First-principles data

β-silicon nitride in P6₃/m, No. 176, H–C complex (Hᵢ–C_Si), charge +1, atom: N with 1 C at 1.37 Å and 2 Si at 1.82 Å, 1.4 Å from the defect
functional: PBEsol ΔSCF on r2SCAN geometries
remark: such values missed their lab check
N 1s core-level shift relative to the same site in the perfect crystal: 1.90 eV
N 1s core-level shift with respect to the site-averaged pristine bulk value: 2.00 eV

amorphous SiO2 with 4.1 Si-CH3 per nm², N atom (in a molecule with no bond to the surface; bonded to 2 N) of intact adsorbed benzotriazole, coverage 0.69 per nm²
functional: HSE06 ΔSCF on r2SCAN+rVV10 geometries
remark: not checked against measurements; one small patch, and a learned potential made the glass
core-level N 1s binding-energy shift (relative to N bonded to 2 N in gaseous benzotriazole): -1.28 eV

hydroxylated m-HfO₂(1̄11) with terminal and bridging OH coverages of 2.3 and 2.3 nm⁻², N atom (in C9H24HfN3O3; bonded to 2 C and Hf, and to Hf of the surface; one of 2 alike) of the adsorbed product of the step O-Hf(NEtMe)3* + O3 → O-Hf(NEtMe)2(NMeCHMe-OOOH)* (earlier: Hf(NEtMe)4 binds at O-H and loses NEtMe as HNEtMe), surface coverage 0.76 nm⁻²
functional: PBEsol ΔSCF on r2SCAN+rVV10 geometries
remark: not checked against measurements; the product may have lower forms
EB(N 1s) − EB(N 1s of N bonded to 2 C and one Hf in gaseous TEMAH): 0.41 eV

pristine Ru(0001), N atom (bonded to 2 C and Si, and to Ru of the surface) of intact adsorbed SiMe3(NEt2), surface coverage 0.99 nm⁻²
functional: r2SCAN ΔSCF on r2SCAN+rVV10 geometries
remark: not checked against measurements
core-level N 1s binding-energy shift (relative to N bonded to 2 C and Si in gaseous SiMe3(NEt2), after adding the adsorbate-free surface's work function): 0.75 eV
initial-state part of the N 1s shift (relative to N bonded to 2 C and Si in gaseous SiMe3(NEt2), after adding the adsorbate-free surface's work function): 3.17 eV
final-state (screening) part of the N 1s shift (relative to N bonded to 2 C and Si in gaseous SiMe3(NEt2), after adding the adsorbate-free surface's work function): -2.42 eV